crystal  space group  theory  result
Cs₂SrH₄  I4/mmm, #139  WC  elastic stiffness coefficient c13 6.67 GPa; elastic stiffness coefficient c33 32.92 GPa; elastic stiffness coefficient c44 8.57 GPa; Hill-averaged Poisson ratio 0.220; speed of sound (longitudinal, polycrystalline) 3.030 km/s; polycrystalline shear wave velocity 1.816 km/s
Nb₂WZn  P4/mmm, #123  PBEsol  elastic stiffness coefficient c13 145.6 GPa; elastic stiffness coefficient c33 255.0 GPa; elastic stiffness coefficient c44 89.83 GPa; Hill-averaged Poisson ratio 0.312; speed of sound (longitudinal, polycrystalline) 5.259 km/s; polycrystalline shear wave velocity 2.749 km/s
EuZn₃In  I4mm, #107  r2SCAN  elastic stiffness coefficient c13 49.82 GPa; elastic stiffness coefficient c33 76.45 GPa; elastic stiffness coefficient c44 17.16 GPa; largest atomic spin magnetic moment 6.885 μB; Hill-averaged Poisson ratio 0.346; speed of sound (longitudinal, polycrystalline) 3.394 km/s
CsKGaInCl6  R3  PBEsol  elastic stiffness coefficient c13 16.23 GPa; elastic stiffness coefficient c33 25.92 GPa; elastic stiffness coefficient c44 8.79 GPa; Hill-averaged Poisson ratio 0.364; speed of sound (longitudinal, polycrystalline) 3.003 km/s; polycrystalline shear wave velocity 1.390 km/s
BeHgGeSe₄  I4̄, #82  PBEsol  elastic stiffness coefficient c13 36.39 GPa; elastic stiffness coefficient c33 63.91 GPa; elastic stiffness coefficient c44 32.79 GPa; Hill-averaged Poisson ratio 0.275; speed of sound (longitudinal, polycrystalline) 3.495 km/s; polycrystalline shear wave velocity 1.947 km/s
B₂CSe  I4̄2d, #122  LDA  elastic stiffness coefficient c13 115.1 GPa; elastic stiffness coefficient c33 426.9 GPa; elastic stiffness coefficient c44 224.2 GPa; Hill-averaged Poisson ratio 0.149; speed of sound (longitudinal, polycrystalline) 9.729 km/s; polycrystalline shear wave velocity 6.249 km/s
MgMoNi2C  P4/mmm  PBEsol  elastic stiffness coefficient c13 87.13 GPa; elastic stiffness coefficient c33 524.2 GPa; elastic stiffness coefficient c44 67.64 GPa; largest atomic spin magnetic moment 0.418 μB; Hill-averaged Poisson ratio 0.296; speed of sound (longitudinal, polycrystalline) 6.783 km/s
AgCd₂AlTe₄  I4̄2m, #121  PBEsol  elastic stiffness coefficient c13 38.97 GPa; elastic stiffness coefficient c33 56.94 GPa; elastic stiffness coefficient c44 21.43 GPa; Hill-averaged Poisson ratio 0.345; speed of sound (longitudinal, polycrystalline) 3.419 km/s; polycrystalline shear wave velocity 1.661 km/s